## wurtzite aluminium nitride, Be_Al-V_Al associate, charge -1, spin 3/2, about Cs symmetry, nucleus: N with 1 Be at 1.76 Å and 2 Al at 1.87 Å, with the most spin
r2SCAN on HSE06 geometries results
remark: a state with opposed spins is lower; the ground state is unsure
¹⁴N quadrupole coupling constant e²qQ/h: 5.16 MHz
local spin population from Voronoi analysis: 0.774 electrons